Crystal & Space group & Functional & Remark & Result \\
\hline
PdThS2 & P3m1 & hybrid DFT (HSE06) & - & theoretical min. direct gap 2.10 eV; theoretical band-gap energy (incl. SOC) 1.70 eV \\
Hf2Zn & I4/mmm & DFT (r2SCAN) & - & ΔEf -0.2 eV per atom \\
Cd2Ge2As3P (11-1) & C2 & DFT (r2SCAN) & - & surface formation energy 0.6 J/m² \\
LaCu2GaGe & P4/nmm & DFT (r2SCAN) & - & B0 100 GPa \\
Ir4Si5 & P21/m & DFT (r2SCAN) & - & total magnetic moment per atom 0.0 μ_B/atom \\
WO(PO4) & C2/c & derived from the RPA on the spins' coupling (on r2SCAN+U's orbitals) & - & RPA stabilisation of the most favourable antiparallel state with respect to the ferromagnet 11 meV per magnetic atom \\
Pr3CoO6 & Cmc21 & r2SCAN+U & 4f moments left out & total magnetic moment per atom 0.4 μ_B/atom \\
La2Rh2Sn & C2/c & DFT (r2SCAN) & - & volume per atom 24 A^3/atom \\